Q: What does LDA give for BiSb3SeTe5 [R3m] (remark: doubtful: it includes the strain energy of another functional's geometry)?
A: The E_form is -0.15 eV per atom.